{"formula": "the aqueous cleavage of the In-O bond of In(OH)2(H2O)-OIn(OH)2(H2O) (a cluster model of In2O3) by acetic acid", "case": "3 further explicit waters, etchant at 1 mol/L, a path on which the metal first binds the new group", "xc": "ωB97M-V/SMD//B3LYP-D4", "remark": "this method missed its lab check; includes the metal's uptake of water; the metal may hold too few waters; forms with a further bridge, which can be much lower, were left out", "ΔG of the reactant complex vs. separated reactants (25 °C) [kJ mol⁻¹]": -58.3, "Gibbs free energy of the first transition state (In-O bond formation) relative to the separated reactants at 25 °C [kJ mol⁻¹]": -48.6, "relative Gibbs energy ΔG of the intermediate (bond uncleaved, incoming non-water group bound to the metal, 25 °C, separated reactants as zero) [kJ mol⁻¹]": -70.2, "Gibbs energy of the second transition state relative to the separated reactants (In-O forms and In-O breaks, 25 °C) [kJ/mol]": -39.0, "product-complex free energy at 25 °C, referenced to the free reactants [kJ mol⁻¹]": -49.2}
{"formula": "breaking of the Hf-O bond in a cluster model of HfO2, Hf(OH)2F-OHf(OH)3, on reaction with HCl in the aqueous phase", "case": "3 additional explicit water molecules, 1 M preassociated etchant, incoming ligand binds to the metal first", "xc": "ωB97M-V/C-PCM//B3LYP-D4", "remark": "this method missed its lab check; includes the metal's uptake of water; the metal may hold too few waters; forms with a further bridge, which can be much lower, were left out", "ΔG of the reactant complex vs. separated reactants (25 °C) [kJ mol⁻¹]": -157.6, "Gibbs free energy of the first transition state (Hf-Cl bond formation) relative to the separated reactants at 25 °C [kJ mol⁻¹]": -146.0, "relative Gibbs energy ΔG of the intermediate (bond uncleaved, incoming non-water group bound to the metal, 25 °C, separated reactants as zero) [kJ mol⁻¹]": -213.4, "Gibbs energy at 25 °C of the second transition state, where the hafnium–oxygen bond breaks, referenced to infinitely separated reactants [kJ mol⁻¹]": -144.1, "product-complex free energy at 25 °C, referenced to the free reactants [kJ mol⁻¹]": -156.3}
{"formula": "aqueous-phase Si-H cleavage reaction between HF and the Si(GeH3)2(SiH3)-H cluster representing SiGe", "case": "associative attack at 1 molar etchant, with 3 more water molecules included explicitly", "xc": "ωB97M-V/C-PCM//B3LYP-D4", "remark": "this method missed its lab check", "ΔG of the reactant complex vs. separated reactants (25 °C) [kJ mol⁻¹]": 43.1, "ΔG of the adduct intermediate with respect to the separate reactants at 25 °C [kJ mol⁻¹]": 100.6, "Gibbs free energy of TS2 (Si–H bond cleavage with H transfer) relative to the separated reactants at 25 °C [kJ mol⁻¹]": 101.6, "product-complex free energy at 25 °C, referenced to the free reactants [kJ mol⁻¹]": -24.0}
{"formula": "Al–O cleavage reaction Al(OH)2(H2O)–OSi(OH)3 + H2O2 in water (aluminum silicate cluster model, O–O bond unbroken)", "case": "microsolvated by 3 extra waters, 1 mol/L etchant, metal binds the entering ligand first", "xc": "r²SCAN-D4/SMD//B3LYP-D4", "remark": "this method missed its lab check; includes the metal's uptake of water; the metal may hold too few waters; forms with a further bridge, which can be much lower, were left out", "ΔG of the reactant complex vs. separated reactants (25 °C) [kJ mol⁻¹]": -21.3, "Gibbs free energy of the first transition state (Al-O bond formation) relative to the separated reactants at 25 °C [kJ mol⁻¹]": -7.6, "free energy of intermediate 1 (bond not yet cleaved, new ligand other than water bound to the metal) at 25 °C with respect to the separated reactants [kJ mol⁻¹]": -9.4, "Gibbs free energy change from the isolated reactants to the second transition state (hydrogen transfer) at 25 °C [kJ mol⁻¹]": -1.5, "Gibbs free energy change at 25 °C from the separated reactants to the second intermediate, with the bond intact and a new non-water ligand on the metal center [kJ mol⁻¹]": -6.7, "ΔG(separated reactants → H-transfer TS3) at 25 °C [kJ mol⁻¹]": 18.2}
{"formula": "the aqueous oxidation of the Si-Si bond of SiF-Si at a corner of a ten-atom cage cut from silicon and capped with H, as on a (111) face (a cluster model of silicon) by peracetic acid", "case": "3 further explicit waters, etchant at 1 mol/L, multistep oxidation", "xc": "ωB97M-V/C-PCM//B3LYP-D4", "remark": "this method missed its lab check", "ΔG of the reactant complex vs. separated reactants (25 °C) [kJ mol⁻¹]": 33.6, "ΔG of the adduct intermediate with respect to the separate reactants at 25 °C [kJ mol⁻¹]": 82.0, "Gibbs free energy of TS2 (Si–O formation, Si–Si and O–O cleavage, H transfer) relative to the separated reactants at 25 °C [kJ mol⁻¹]": 107.7, "product-complex free energy at 25 °C, referenced to the free reactants [kJ mol⁻¹]": -473.2}
{"formula": "hydrolytic cleavage of the silicon–oxygen bond of the SiO2 model compound Si(OSiH3)2F-OSiH3 facilitated by aqueous NH3", "case": "associative attack at 1 molar etchant, with 3 more water molecules included explicitly", "xc": "ωB97M-V/C-PCM//B3LYP-D4", "remark": "this method missed its lab check", "ΔG of the reactant complex vs. separated reactants (25 °C) [kJ mol⁻¹]": 34.3, "Gibbs energy of activation for TS1 measured from the separated reactants (Si-O formation and H transfer, 25 °C) [kJ mol⁻¹]": 56.3, "ΔG for forming the first intermediate, an adduct, from the separate reactants at 25 °C [kJ mol⁻¹]": 16.0, "ΔG of the second intermediate vs. separated reactants (adduct, 25 °C) [kJ mol⁻¹]": 61.5, "G_rel of the 3rd intermediate (adduct, T = 25 °C, zero at isolated reactants) [kJ mol⁻¹]": 60.1, "product-complex free energy at 25 °C, referenced to the free reactants [kJ mol⁻¹]": 21.3}
{"formula": "the aqueous cleavage of the Si-N bond of Si(NH2)3-NH2 (a cluster model of silicon nitride) by OH⁻", "case": "3 further explicit waters, etchant at 1 mol/L, associative path", "xc": "LC-ωPBE-D3(BJ)/SMD//B3LYP-D4", "remark": "this method missed its lab check", "ΔG of the reactant complex vs. separated reactants (25 °C) [kJ mol⁻¹]": 33.1, "Gibbs free energy of the first transition state (Si-O bond formation) relative to the separated reactants at 25 °C [kJ mol⁻¹]": 77.3, "ΔG for forming the first intermediate, an adduct, from the separate reactants at 25 °C [kJ mol⁻¹]": 51.5, "Gibbs free energy change from the isolated reactants to the second transition state (hydrogen transfer) at 25 °C [kJ mol⁻¹]": 47.4, "ΔG of the second intermediate vs. separated reactants (adduct, 25 °C) [kJ mol⁻¹]": 34.1, "product-complex free energy at 25 °C, referenced to the free reactants [kJ mol⁻¹]": -29.6}
{"formula": "breaking of the Si–C bond in SiF3-CH(SiH3)2 (model cluster for SiC or SiCO) by aqueous HF", "case": "associative attack at 1 molar etchant, with 3 more water molecules included explicitly", "xc": "DLPNO-CCSD(T)/CBS//B3LYP-D4 plus ωB97M-V/SMD solvation", "remark": "this method missed its lab check", "ΔG of the reactant complex vs. separated reactants (25 °C) [kJ mol⁻¹]": 32.6, "Gibbs energy of activation for TS1 measured from the separated reactants (Si-F formation and H transfer, 25 °C) [kJ mol⁻¹]": 40.6, "ΔG of the adduct intermediate with respect to the separate reactants at 25 °C [kJ mol⁻¹]": 18.5, "Gibbs energy of the second transition state relative to the separated reactants (Si-O forms, Si-C breaks and 2 H transfers, 25 °C) [kJ/mol]": 161.9, "product-complex free energy at 25 °C, referenced to the free reactants [kJ mol⁻¹]": -55.9}
{"formula": "the aqueous cleavage of the B-F bond of [BF3-F]⁻ by water", "case": "3 further explicit waters, in pure water, direct path with no adduct", "xc": "DLPNO-CCSD(T)/CBS//B3LYP-D4 plus ωB97M-V/SMD solvation", "remark": "this method missed its lab check", "ΔG of the reactant complex vs. separated reactants (25 °C) [kJ mol⁻¹]": 20.1, "free energy of activation (ΔG‡) measured from the separate reactants for replacing the B-F bond with B-O at 25 °C [kJ mol⁻¹]": 136.4, "product-complex free energy at 25 °C, referenced to the free reactants [kJ mol⁻¹]": 46.4}
{"formula": "cleavage of the Si–O bond in the borosilicate glass model cluster Si(OH)3-OB(OH)2 by aqueous HF", "case": "associative attack at 1 molar etchant, with 3 more water molecules included explicitly", "xc": "r²SCAN-D4/SMD//B3LYP-D4", "remark": "this method missed its lab check", "ΔG of the reactant complex vs. separated reactants (25 °C) [kJ mol⁻¹]": 5.5, "Gibbs free energy of the first transition state (Si-F bond formation) relative to the separated reactants at 25 °C [kJ mol⁻¹]": 53.9, "ΔG for forming the first intermediate, an adduct, from the separate reactants at 25 °C [kJ mol⁻¹]": 20.6, "ΔG of the second intermediate vs. separated reactants (adduct, 25 °C) [kJ mol⁻¹]": 26.5, "product-complex free energy at 25 °C, referenced to the free reactants [kJ mol⁻¹]": -8.6}
{"formula": "breaking of the Hf-O bond in a cluster model of HfO2, Hf(OH)2F-OHf(OH)3, on reaction with H3PO4 in the aqueous phase", "case": "microsolvated by 3 extra waters, 1 mol/L etchant, metal binds the entering ligand first", "xc": "LC-ωPBE-D3(BJ)/SMD//B3LYP-D4", "remark": "this method missed its lab check; includes the metal's uptake of water; the metal may hold too few waters; forms with a further bridge, which can be much lower, were left out", "ΔG of the reactant complex vs. separated reactants (25 °C) [kJ mol⁻¹]": -109.0, "Gibbs free energy of the first transition state (Hf-O bond formation) relative to the separated reactants at 25 °C [kJ mol⁻¹]": -84.3, "free energy of intermediate 1 (bond not yet cleaved, new ligand other than water bound to the metal) at 25 °C with respect to the separated reactants [kJ mol⁻¹]": -141.5, "Gibbs free energy change at 25 °C from the separated reactants to the second intermediate, with the bond intact and a new non-water ligand on the metal center [kJ mol⁻¹]": -84.0, "ΔG‡ for Hf-O bond cleavage via TS3 measured from the separated reactants at 25 °C [kJ mol⁻¹]": -69.1, "product-complex free energy at 25 °C, referenced to the free reactants [kJ mol⁻¹]": -91.1}
{"formula": "aqueous cleavage of the Zn-O bond of Zn(OH)(H2O)2-OSn(OH)3 (a cluster model of an oxide of In, Ga, Zn or Sn, such as IGZO or ITO) by H2O2 (keeping its O-O bond)", "case": "microsolvated by 3 extra waters, 1 mol/L etchant, metal binds the entering ligand first", "xc": "LC-ωPBE-D3(BJ)/SMD//B3LYP-D4", "remark": "this method missed its lab check; includes the metal's uptake of water; the metal may hold too few waters; forms with a further bridge, which can be much lower, were left out", "ΔG of the reactant complex vs. separated reactants (25 °C) [kJ mol⁻¹]": -65.1, "Gibbs free energy of the first transition state (Zn-O bond formation) relative to the separated reactants at 25 °C [kJ mol⁻¹]": -49.5, "relative Gibbs energy ΔG of the intermediate (bond uncleaved, incoming non-water group bound to the metal, 25 °C, separated reactants as zero) [kJ mol⁻¹]": -54.0, "Gibbs energy of the second transition state relative to the separated reactants (2 Zn-O bonds break, 25 °C) [kJ/mol]": -36.8, "product-complex free energy at 25 °C, referenced to the free reactants [kJ mol⁻¹]": -45.3}
{"formula": "bond-cleaving attack of HF, accompanied by HCl, on the Si–N bond of the Si3N4 cluster model Si(NH2)2(OH)-NHSiH3 in water", "case": "explicit solvation by 3 extra waters, 1 molar etchant in preassociated form, associative channel", "xc": "ωB97M-V/C-PCM//B3LYP-D4", "remark": "this method missed its lab check", "ΔG of the reactant complex vs. separated reactants (25 °C) [kJ mol⁻¹]": -28.0, "Gibbs free energy of the first transition state (Si-F bond formation) relative to the separated reactants at 25 °C [kJ mol⁻¹]": -9.7, "ΔG for forming the first intermediate, an adduct, from the separate reactants at 25 °C [kJ mol⁻¹]": -109.5, "ΔG of the second intermediate vs. separated reactants (adduct, 25 °C) [kJ mol⁻¹]": -101.3, "G_rel of the 3rd intermediate (adduct, T = 25 °C, zero at isolated reactants) [kJ mol⁻¹]": -75.9, "Gibbs free energy of the fourth transition state (2 H transfers) relative to the separated reactants at 25 °C [kJ mol⁻¹]": -67.3}
{"formula": "aqueous cleavage of the Si-O bond of Si(OSi(OH)3)2(OH)-OSi(OH)3 (a cluster model of SiO2) by HF", "case": "associative attack at 1 molar etchant, with 3 more water molecules included explicitly", "xc": "ωB97M-V/C-PCM//B3LYP-D4", "remark": "this method missed its lab check", "ΔG of the reactant complex vs. separated reactants (25 °C) [kJ mol⁻¹]": 17.2, "Gibbs energy of activation for TS1 measured from the separated reactants (Si-F formation and H transfer, 25 °C) [kJ mol⁻¹]": 67.3, "ΔG of the adduct intermediate with respect to the separate reactants at 25 °C [kJ mol⁻¹]": 62.4, "product-complex free energy at 25 °C, referenced to the free reactants [kJ mol⁻¹]": 10.9}
{"formula": "H3O⁺-assisted cleavage of the Si-N bond in SiH3-NHSiH3 (a model cluster for hydrogen-rich silicon nitride or polysilazane) by aqueous HF", "case": "explicit solvation by 3 extra waters, 1 molar etchant in preassociated form, associative channel", "xc": "PBE0-D3(BJ)/SMD//B3LYP-D4", "remark": "this method missed its lab check", "ΔG of the reactant complex vs. separated reactants (25 °C) [kJ mol⁻¹]": 16.3, "Gibbs energy of activation for TS1 measured from the separated reactants (Si-F formation and H transfer, 25 °C) [kJ mol⁻¹]": 31.9, "ΔG of the adduct intermediate with respect to the separate reactants at 25 °C [kJ mol⁻¹]": -24.1, "Gibbs energy at 25 °C of the second transition state, where the silicon–nitrogen bond breaks, referenced to infinitely separated reactants [kJ mol⁻¹]": -4.5, "product-complex free energy at 25 °C, referenced to the free reactants [kJ mol⁻¹]": -42.6}
{"formula": "the aqueous oxidation of the Si-Si bond of Si(SiH3)(OH)F-SiH3 (a cluster model of silicon) by HO2⁻", "case": "3 further explicit waters, etchant at 1 mol/L, multistep oxidation", "xc": "ωB97M-V/SMD//B3LYP-D4", "remark": "this method missed its lab check", "ΔG of the reactant complex vs. separated reactants (25 °C) [kJ mol⁻¹]": -24.0, "G(TS1) − ΣG(isolated reactants) at 25 °C (Si–O bond formation and 2 H transfers) [kJ mol⁻¹]": 17.4, "ΔG of the adduct intermediate with respect to the separate reactants at 25 °C [kJ mol⁻¹]": -33.4, "Gibbs free energy of TS2 (Si–O bond formation, Si–Si and O–O bond cleavage) relative to the separated reactants at 25 °C [kJ mol⁻¹]": -9.8, "product-complex free energy at 25 °C, referenced to the free reactants [kJ mol⁻¹]": -568.1}
{"formula": "Ge(OH)3-NH2 + H3O⁺ acid hydrolysis reaction (aq, Ge–N cleavage, cluster model of oxidized Ge nitride surface)", "case": "associative attack at 1 molar etchant, with 3 more water molecules included explicitly", "xc": "PBE0-D3(BJ)/SMD//B3LYP-D4", "remark": "this method missed its lab check", "ΔG of the reactant complex vs. separated reactants (25 °C) [kJ mol⁻¹]": -15.8, "Gibbs free energy of the first transition state (Ge-O bond formation) relative to the separated reactants at 25 °C [kJ mol⁻¹]": -0.4, "ΔG for forming the first intermediate, an adduct, from the separate reactants at 25 °C [kJ mol⁻¹]": -22.6, "ΔG of the second intermediate vs. separated reactants (adduct, 25 °C) [kJ mol⁻¹]": -7.2, "ΔG‡ for Ge-N bond cleavage via TS3 measured from the separated reactants at 25 °C [kJ mol⁻¹]": 18.8, "product-complex free energy at 25 °C, referenced to the free reactants [kJ mol⁻¹]": -50.4}
{"formula": "wet-etch step in which HF in water breaks the Si(OH)2-Si bond on a Si(100)-like edge of the H-capped Si10 cage", "case": "associative attack at 1 molar etchant, with 3 more water molecules included explicitly", "xc": "PBE0-D3(BJ)/SMD//B3LYP-D4", "remark": "this method missed its lab check", "ΔG of the reactant complex vs. separated reactants (25 °C) [kJ mol⁻¹]": 9.0, "G(TS1) − ΣG(isolated reactants) at 25 °C (Si–F bond formation and 2 H transfers) [kJ mol⁻¹]": 56.7, "ΔG for forming the first intermediate, an adduct, from the separate reactants at 25 °C [kJ mol⁻¹]": 56.6, "ΔG(IM2) relative to isolated reactants (bond cleaved, new group on central atom, T = 25 °C) [kJ mol⁻¹]": 45.1, "Gibbs free energy change at 25 °C from the separated reactants to the third transition state (2 H transfers) [kJ mol⁻¹]": 44.5, "product-complex free energy at 25 °C, referenced to the free reactants [kJ mol⁻¹]": -68.9}
{"formula": "Si-O bond-breaking step in wet etching of Al silicate by aqueous HF (cluster model Si(OH)3-OAl(OH)2(H2O))", "case": "associative attack at 1 molar etchant, with 3 more water molecules included explicitly", "xc": "ωB97M-V/C-PCM//B3LYP-D4", "remark": "this method missed its lab check; includes the metal's uptake of water; the metal may hold too few waters; forms with a further bridge, which can be much lower, were left out", "ΔG of the reactant complex vs. separated reactants (25 °C) [kJ mol⁻¹]": -20.3, "G(TS1) − ΣG(isolated reactants) at 25 °C (Si–F bond formation and 2 H transfers) [kJ mol⁻¹]": 49.4, "ΔG for forming the first intermediate, an adduct, from the separate reactants at 25 °C [kJ mol⁻¹]": 40.5, "ΔG of the second intermediate vs. separated reactants (adduct, 25 °C) [kJ mol⁻¹]": 9.2, "ΔG(separated reactants → H-transfer TS3) at 25 °C [kJ mol⁻¹]": 26.0, "G_rel of the 3rd intermediate (adduct, T = 25 °C, zero at isolated reactants) [kJ mol⁻¹]": 17.4}
{"formula": "HF2⁻-induced Si–Si cleavage of SiH(OH)2-SiH3 in water (cluster model for Si)", "case": "associative attack at 1 molar etchant, with 3 more water molecules included explicitly", "xc": "ωB97M-V/C-PCM//B3LYP-D4", "remark": "this method missed its lab check", "ΔG of the reactant complex vs. separated reactants (25 °C) [kJ mol⁻¹]": 10.9, "Gibbs free energy of the first transition state (Si-F bond formation) relative to the separated reactants at 25 °C [kJ mol⁻¹]": 53.8, "ΔG for forming the first intermediate, an adduct, from the separate reactants at 25 °C [kJ mol⁻¹]": 26.2, "G(TS2) − G(separated reactants) for the Si–Si bond-breaking step at 25 °C [kJ mol⁻¹]": 48.6, "ΔG(IM2) relative to isolated reactants (bond cleaved, new group on central atom, T = 25 °C) [kJ mol⁻¹]": 27.1, "ΔG(separated reactants → H-transfer TS3) at 25 °C [kJ mol⁻¹]": 33.2}
{"formula": "aqueous oxidation of the Si-As bond of Si(OH)3-AsH2 (a cluster model of arsenic-doped silicon) by HO2⁻", "case": "3 additional explicit water molecules, 1 M etchant, stepwise oxidation", "xc": "ωB97M-V/SMD//B3LYP-D4", "remark": "this method missed its lab check", "ΔG of the reactant complex vs. separated reactants (25 °C) [kJ mol⁻¹]": -16.2, "Gibbs free energy of the first transition state (Si-O bond formation) relative to the separated reactants at 25 °C [kJ mol⁻¹]": 18.1, "ΔG of the adduct intermediate with respect to the separate reactants at 25 °C [kJ mol⁻¹]": 3.3, "Gibbs free energy change from the free reactants to the second transition state (As–O bond forms as the Si–As and O–O bonds break and hydrogen is transferred) at 25 °C [kJ mol⁻¹]": 24.3, "product-complex free energy at 25 °C, referenced to the free reactants [kJ mol⁻¹]": -399.9}
{"formula": "hydrolytic cleavage of the silicon–nitrogen bond of the SiCN model compound Si(CH3)3-NHSiH3 facilitated by aqueous H3PO4", "case": "3 additional explicit water molecules, 1 M etchant, direct pathway without adduct formation", "xc": "PBE0-D3(BJ)/SMD//B3LYP-D4", "remark": "this method missed its lab check", "ΔG of the reactant complex vs. separated reactants (25 °C) [kJ mol⁻¹]": 7.3, "Gibbs free energy of the transition state (Si–O formation, Si–N cleavage and H transfer) relative to the separated reactants at 25 °C [kJ mol⁻¹]": 50.5, "product-complex free energy at 25 °C, referenced to the free reactants [kJ mol⁻¹]": -26.2}
{"formula": "HF2⁻-induced Si–Si cleavage of Si(OH)3-SiH3 in water (cluster model for Si)", "case": "associative attack at 1 molar etchant, with 2 more water molecules included explicitly", "xc": "PBE0-D3(BJ)/SMD//B3LYP-D4", "remark": "this method missed its lab check", "ΔG of the reactant complex vs. separated reactants (25 °C) [kJ mol⁻¹]": 2.6, "Gibbs free energy of the first transition state (Si-F bond formation) relative to the separated reactants at 25 °C [kJ mol⁻¹]": 52.3, "ΔG of the adduct intermediate with respect to the separate reactants at 25 °C [kJ mol⁻¹]": 29.1, "ΔG‡ measured from the separated reactants at 25 °C (TS2: Si–Si scission and H transfer) [kJ mol⁻¹]": 54.3, "product-complex free energy at 25 °C, referenced to the free reactants [kJ mol⁻¹]": -94.0}
{"formula": "the aqueous cleavage of the B-O bond of B(OH)2-OSi(OH)3 (a cluster model of borosilicate glass) by water (helped by H3PO4)", "case": "3 further explicit waters, etchant at 1 mol/L, associative path", "xc": "ωB97M-V/SMD//B3LYP-D4", "remark": "this method missed its lab check", "ΔG of the reactant complex vs. separated reactants (25 °C) [kJ mol⁻¹]": 18.1, "Gibbs free energy of the first transition state (B-O bond formation) relative to the separated reactants at 25 °C [kJ mol⁻¹]": 41.3, "ΔG for forming the first intermediate, an adduct, from the separate reactants at 25 °C [kJ mol⁻¹]": 38.6, "ΔG of the second intermediate vs. separated reactants (adduct, 25 °C) [kJ mol⁻¹]": 55.9, "product-complex free energy at 25 °C, referenced to the free reactants [kJ mol⁻¹]": 31.7}